Simulation summary

Compound  Case  Method  Remark  Binding energy Eb of the oxygen 1s level with respect to the vacuum level of the surface without adsorbates (calibrated to one measured line) [eV]  O 1s BE shift from the substrate signal [eV]
hydroxylated monoclinic HfO2(-111), with 2.3 terminal OH and 2.3 bridging OH per nm²  O atom (bonded to C and Ti) of intact adsorbed Ti(OMe)4, coverage 0.76 per nm²  HSE06 ΔSCF on r2SCAN+rVV10 geometries  its lab check passed, but had no case like this; a bond of the surface opens  537.49  2.29